Simulation summary

| formula | space group | system | method | E_vac − E_F [eV] |
|---|---|---|---|---|
| HfZr2 | P6/mmm | (11-20) surface | r²SCAN | 4.24 |